{"compound": "Sr₅Si₃/Si (110) Schottky junction", "method": "r²SCAN", "specific interface energy γ_i [J m⁻²]": 0.580}